Computed values

* InBr(010) deposited on PbS(100): r²SCAN+rVV10 work of separation 0.36 J/m², shortest distance across 3.25 Å, interface dipole 0.15 eV
* CoAl(110)/SrO(001) interface: r²SCAN+rVV10 (remark: this method failed a lab check: a work of adhesion's change between two substrates) work of separation 0.90 J/m², work of adhesion (at most twice the metal's surface energy) 0.90 J/m², contact angle 132 degrees
* LaSi/Si(110) contact, with interfacial Zr: r2SCAN meta-GGA interface energy 0.20 J/m²
* Zn/InAlP2(110) contact: r2SCAN meta-GGA interface energy 0.59 J/m²
* TiN/Ga2AsSb(001) contact: r2SCAN meta-GGA interface energy 1.28 J/m²
* Ba(110)/BaO(001) interface: r²SCAN+rVV10 (remark: this method failed a lab check: a work of adhesion's change between two substrates) work of separation 0.55 J/m², work of adhesion (at most twice the metal's surface energy) 0.55 J/m², contact angle 68 degrees
* W(110)/MoN-terminated MoN(11−20) interface: r²SCAN+rVV10 work of separation 4.76 J/m², work of adhesion (at most twice the metal's surface energy) 4.76 J/m², contact angle 78 degrees, spacing 2.07 Å
* hexagonal MoS2(0001) deposited on ScVO4(101): r²SCAN+rVV10 work of separation 0.39 J/m², shortest distance across 2.95 Å, interface dipole -0.09 eV
* Nb(110)/CaTiO3(001) interface: r²SCAN+rVV10 spacing 1.46 Å
* Al0.75Ga0.25As0.5625P0.4375/In0.75Al0.25P on GaAs(001): HSE06 + spin-orbit coupling electron barrier from the first layer into the second 0.138 eV, hole barrier from the first layer into the second -0.031 eV, calculated first layer's gap 1.896 eV, calculated second layer's gap 2.002 eV
* B substituting for Ge or Si at the Si0.75Ge0.25/Si(001) heterointerface, 1.69×10¹⁴ per cm²: r2SCAN meta-GGA (remark: the alloy is an ordered stand-in) energy relative to the main interface site (in place of Si, in the interior of Si0.75Ge0.25) -0.02 eV
* largely disordered CaCu/HfO2 gate stack, interfacial oxygen 2 nm⁻²: r2SCAN meta-GGA (remark: a learned potential made the glass) work function of the parted electrode 2.898 eV, unrelaxed work of separation 2.912 J/m²